First-principles data

1. Al5 Co4 W1 (space group P4/mmm, No. 123): HISS (remark: doubtful: the cells may be in different spin or electronic states, so their differences needn't come from the stated change) electronic density of states near the Fermi level (within about 0.2 eV) 0.263 states/eV per atom
2. Au8 Ge1 (space group I4/mmm, No. 139): vdW-DF3-opt1 (remark: doubtful) electronic density of states near the Fermi level (within about 0.2 eV) 0.319 states/eV per atom
3. CsSnBiBr6 (space group P-31c): HSE06 theoretical energy band gap 3.3 eV
4. TiPdAl (space group P63/mmc): HSE06 electronic density of states near the Fermi level (within about 0.2 eV) 0.457 states/eV per atom
5. Lu2 Mg1 O6 Si1 (space group R-3, No. 148): optB88-vdW effective mass of electrons 0.41 m₀
6. Nb2TaIrO8 (space group Imm2): LDA (remark: doubtful: it includes the strain energy of another functional's geometry) enthalpy of formation -2.6 eV per atom
7. Ba1 Nb2 O6 Sr1 (space group Fm-3m, No. 225): MACE-MPA-0 (machine-learned potential) enthalpy of formation -2.9 eV per atom
8. As1 Au2 Ca2 Sb1 (space group P3m1, No. 156), (0001) plane strained biaxially by +2%: r²SCAN electronic density of states near the Fermi level (within about 0.2 eV) 0.068 states/eV per atom, average in-plane stress (σ_xx + σ_yy)/2 (tensile > 0) 3.730 GPa
9. Mo2 Ru1 Ta1 W2 (space group I4/mmm, No. 139), constrained to the TaTiW2Mo2 lattice: r²SCAN electronic density of states near the Fermi level (within about 0.4 eV) 0.918 states/eV per atom
10. C6HCl2N3O6 (space group C2, No. 5), at p = 1.5 GPa: r2SCAN+D3(BJ) mean atomic volume 12 Å³/atom
11. VNbO4 (space group P21/m), +4.5% shear strain between [001] and [100]: PBEsol electronic density of states near the Fermi level (within about 0.4 eV) 0.337 states/eV per atom, spin polarization near the Fermi level 66.77 %, largest atomic spin magnetic moment 1.524 μ_B, ΔE vs. the undeformed cell 2.332 meV per atom, shearing stress 0.956 GPa
12. Ag1 Au1 In2 Pd2 (space group P3m1, No. 156), (0001) plane strained biaxially by +3%: rSCAN electronic density of states near the Fermi level (within about 0.2 eV) 0.360 states/eV per atom
13. cubic FeF3 (space group Pm-3m, No. 221), ferromagnetic alignment: PBEsol (remark: doubtful) electronic density of states near the Fermi level (within about 0.4 eV) 0.370 states/eV per atom
14. Sc1 Se3 Si1 (space group R-3, No. 148): HSE06+D3 mean atomic volume 25 Å³/atom
15. Ru2 V3 (space group C2/m, No. 12): MACE-MPA-0 (machine-learned potential) mean atomic volume 13 Å³/atom
16. Cu3Nb2S8 (space group P-3m1), on the lattice of Pd3Nb2S8: r2SCAN+rVV10 net spin moment 0.2 μB/atom
17. Cu1 Fe7 (space group Fm-3m, No. 225): PBEsol (remark: doubtful) enthalpy of formation 0.1 eV per atom
18. As1 Na6 P1 S8 (space group Pm, No. 6): PBEsol mean atomic volume 26 Å³/atom
19. Ni2 Pd1 (space group P-3m1, No. 164), (0001) plane strained biaxially by +0.75%: PBEsol+DMFT largest persistent d-electron local moment in the paramagnet 0.508 μ_B, instantaneous d-shell moment (maximum over sites) 1.053 μ_B, quasiparticle mass enhancement factor m*/m_b 2.867
20. N1 Nb1 Ta1 (space group Cm, No. 8), +1.5% biaxial strain parallel to (001), zero out-of-plane strain: r²SCAN mean nearest-neighbor separation 2.172 angstrom, minimum first-shell coordination distance d_min of Ta 2.159 angstrom, longest Ta–neighbour distance in the first coordination sphere 2.181 angstrom
21. HfZr2Co9 (space group R-3m), +2% biaxial strain in the (0001) plane: HSE06 electronic density of states near the Fermi level (within about 0.4 eV) 0.783 states/eV per atom
22. D03 Fe3Si, uniaxial strain ∥ [001]: +2.4%, transverse dimensions constant: PET-OMat-S (machine-learned potential) ΔE vs. the undeformed cell 4.539 meV per atom, longitudinal stress in uniaxial tension (+) or compression (−) 5.423 GPa
23. Co2 Li1 Sb1 Se4 (space group I-42m, No. 121), (001) plane strained biaxially by -0.5%: PET-OMAD-S (machine-learned potential) ΔE vs. the undeformed cell 0.114 meV per atom, average in-plane stress (σ_xx + σ_yy)/2 (tensile > 0) -0.171 GPa
24. S7 Se1 Sn3 Ti1 (space group R3m, No. 160), +2% uniaxial strain parallel to [0001]: HSE06 theoretical direct gap E_g,dir 1.424 eV, ΔE vs. the undeformed cell 2.344 meV per atom, longitudinal stress in uniaxial tension (+) or compression (−) 1.728 GPa